Calculated properties

Task: estimate the derived from HSE06, and from the study of doping limits (r²SCAN+rVV10, against HSE06's band edges) result for tetragonal Cd2Hg2Se5Zn (space group I-4m2).
Answer: energy difference between the n-type and p-type doping limits 1.31 eV

Q: What does derived from HSE06, and from the study of doping limits (r²SCAN, against HSE06's band edges) give for SrAl2Te4 (space group I422)?
A: The energy difference between the n-type and p-type doping limits is 1.60 eV.

Q: What does derived from HSE06, and from the study of doping limits (r²SCAN, against HSE06's band edges) give for orthorhombic O5Sr2Zn3 (space group Immm)?
A: The energy difference between the n-type and p-type doping limits is 2.00 eV.

Q: What does derived from HSE06, and from the study of doping limits (r²SCAN+rVV10, against HSE06's band edges) give for MgZn3S4 (space group P-43m)?
A: The energy difference between the n-type and p-type doping limits is 3.52 eV.

Task: estimate the derived from HSE06, and from the study of doping limits (r²SCAN, against HSE06's band edges) result for orthorhombic CdGaNO (space group Pca2_1).
Answer: energy difference between the n-type and p-type doping limits 1.12 eV

Q: What does derived from HSE06, and from the study of doping limits (r²SCAN+rVV10, against HSE06's band edges) give for orthorhombic Mg4SSe3 (space group Pmm2)?
A: The energy difference between the n-type and p-type doping limits is 4.04 eV.

Task: estimate the derived from HSE06, and from the study of doping limits (r²SCAN, against HSE06's band edges) result for Cu8GeS6 (space group Pmn21).
Answer: energy difference between the n-type and p-type doping limits 0.61 eV

Q: What does derived from HSE06, and from the study of doping limits (r²SCAN+rVV10, against HSE06's band edges) give for SrAg2Se2 (space group P-3m1)?
A: The energy difference between the n-type and p-type doping limits is 1.13 eV.

Task: estimate the derived from HSE06, and from the study of doping limits (r²SCAN+rVV10, against HSE06's band edges) result for CaNd2Te4 (space group I-42d).
Answer: energy difference between the n-type and p-type doping limits 0.84 eV

Q: What does derived from HSE06, and from the study of doping limits (r²SCAN, against HSE06's band edges) give for orthorhombic S2Sc2Se (space group Immm)?
A: The energy difference between the n-type and p-type doping limits is 2.05 eV.

Task: estimate the derived from HSE06, and from the study of doping limits (r²SCAN, against HSE06's band edges) result for sulvanite-type copper vanadium telluride.
Answer: energy difference between the n-type and p-type doping limits 1.61 eV

Q: What does derived from HSE06, and from the study of doping limits (r²SCAN, against HSE06's band edges) give for triclinic Ag2CdGa2S8Zn3 (space group P1)?
A: The energy difference between the n-type and p-type doping limits is 1.25 eV.

Q: What does derived from HSE06, and from the study of doping limits (r²SCAN+rVV10, against HSE06's band edges) give for MgBeTe2 (space group I-42d)?
A: The energy difference between the n-type and p-type doping limits is 2.58 eV.

Q: What does derived from HSE06, and from the study of doping limits (r²SCAN, against HSE06's band edges) give for delafossite copper(I) gallium oxide?
A: The energy difference between the n-type and p-type doping limits is 2.51 eV.

Q: What does derived from HSE06, and from the study of doping limits (r²SCAN+rVV10, against HSE06's band edges) give for orthorhombic Ba2GaTe5Y (space group Cmc2_1)?
A: The energy difference between the n-type and p-type doping limits is 1.49 eV.

Q: What does derived from HSE06+D3, and from the study of doping limits (r²SCAN, against HSE06's band edges) give for chalcopyrite lithium gallium ditelluride?
A: The energy difference between the n-type and p-type doping limits is 1.38 eV.

Q: What does derived from HSE06, and from the study of doping limits (r²SCAN, against HSE06's band edges) give for hexagonal Sc2O2S (scandium oxysulphide) (space group P6_3/mmc)?
A: The energy difference between the n-type and p-type doping limits is 3.66 eV.

Q: What does derived from HSE06, and from the study of doping limits (r²SCAN, against HSE06's band edges) give for trigonal BaCu2GeS4 (space group P3_121)?
A: The energy difference between the n-type and p-type doping limits is 1.18 eV.

Q: What does derived from HSE06, and from the study of doping limits (r²SCAN+rVV10, against HSE06's band edges) give for MgZn4Te5 (space group I-4)?
A: The energy difference between the n-type and p-type doping limits is 2.24 eV.

Q: What does derived from HSE06, and from the study of doping limits (r²SCAN+rVV10, against HSE06's band edges) give for In3GaSb4 (space group I-42m)?
A: The energy difference between the n-type and p-type doping limits is 1.76 eV.

Task: estimate the derived from HSE06, and from the study of doping limits (r²SCAN, against HSE06's band edges) result for Ca5P8 (space group C2/m).
Answer: energy difference between the n-type and p-type doping limits 2.19 eV

Task: estimate the derived from HSE06, and from the study of doping limits (r²SCAN, against HSE06's band edges) result for YAuO2 (space group P63/mmc).
Answer: energy difference between the n-type and p-type doping limits 2.45 eV

Task: estimate the derived from HSE06, and from the study of doping limits (r²SCAN+rVV10, against HSE06's band edges) result for HgBeTe2 (space group I-42d).
Answer: energy difference between the n-type and p-type doping limits 1.66 eV

Q: What does derived from HSE06, and from the study of doping limits (r²SCAN+rVV10, against HSE06's band edges) give for monoclinic Al5Sb3Te3 (space group Cm)?
A: The energy difference between the n-type and p-type doping limits is 0.60 eV.